Formula  Case  Theory  Remark  Result
interstitial B at the Σ7 (321)[-111] symmetric tilt grain boundary in bcc W  one B atom per 0.38 nm² of boundary, pulled along its normal at 0 K with the lateral lattice held, 60-site bicrystal 5.5 Å across at its narrowest with boundaries 13 Å apart, strain counted from the clean bicrystal's length, tension positive  RPBE  -  stress along the loading direction at 15.75% strain 30.7 GPa
Si substituting for Mo at the Σ5 (310)[001] symmetric tilt grain boundary in bcc Mo  one Si atom per 0.31 nm² of boundary, pulled along its normal at 0 K with the lateral lattice held, 52-site bicrystal 5.2 Å across at its narrowest with boundaries 13 Å apart, strain counted from the clean bicrystal's length, tension positive  GGA-PBEsol  not fully relaxed  stress along the loading direction at 12.75% strain 20.1 GPa; stress along the loading direction at 13.5% strain 20.4 GPa; stress along the loading direction at 15% strain 20.2 GPa
Zr substituting for Al at the Σ9 (221)[1-10] symmetric tilt grain boundary in CsCl-type NiAl  one Zr atom per 0.25 nm² of boundary, pulled along its normal at 0 K with the lateral lattice held, 56-site bicrystal 4.0 Å across at its narrowest with boundaries 14 Å apart, strain counted from the clean bicrystal's length, tension positive  RPBE  a lower structure of the boundary may exist; not fully relaxed  stress along the loading direction at 26.25% strain 12.8 GPa; stress along the loading direction at 27% strain 12.6 GPa
Tl substituting for Au at the Σ7 (321)[-111] symmetric tilt grain boundary in fcc Au  one Tl atom per 0.32 nm² of boundary, pulled along its normal at 0 K with the lateral lattice held, 44-site bicrystal 5.1 Å across at its narrowest with boundaries 12 Å apart, strain counted from the clean bicrystal's length, tension positive  GGA-PBEsol  not fully relaxed; a rearranged structure's, as it has already given way in part  stress along the loading direction at 18% strain 5.4 GPa
fcc Cu Σ5(210)[001] STGB (Bi on a host site at the boundary)  one Bi atom per 0.14 nm² of boundary, pulled along its normal at 0 K with the lateral lattice held, 30-site bicrystal 3.6 Å across at its narrowest with boundaries 12 Å apart, strain counted from the clean bicrystal's length, tension positive  r²SCAN  not fully relaxed  stress along the loading direction at 20.25% strain 7.3 GPa; stress along the loading direction at 21% strain 6.8 GPa
Σ3 (111)[1-10] symmetric tilt grain boundary in fcc Ir  pulled along its normal at 0 K with the lateral lattice held, 12-site bicrystal 2.7 Å across at its narrowest with boundaries 13 Å apart, 450 eV cutoff, strain counted from the clean bicrystal's length, tension positive  GGA-PBEsol  not fully relaxed  stress along the loading direction at 12.75% strain 20.9 GPa; stress along the loading direction at 13.5% strain 28.2 GPa; stress along the loading direction at 15% strain 30.0 GPa
fcc Al Σ5(210)[001] STGB (Cd on a host site at the boundary)  one Cd atom per 0.18 nm² of boundary, pulled along its normal at 0 K with the lateral lattice held, 32-site bicrystal 4.0 Å across at its narrowest with boundaries 15 Å apart, strain counted from the clean bicrystal's length, tension positive  RPBE  -  stress along the loading direction at 14.25% strain 6.1 GPa